Computed values

According to BLYP, pyrochlore Lu2V2O7 has a calculated E_gap of 0.0 eV.

According to r²SCAN, Sc2Cu2C [R-3m] has a ρ of 4.966 g/cm3, a mean nearest-neighbor separation of 2.311 angstrom, a unit-cell edge length a of 3.305 angstrom, a c-axis lattice parameter of 24.29 angstrom and an avg. NN distance at the Cu site (13 neighbors) of 2.986 angstrom.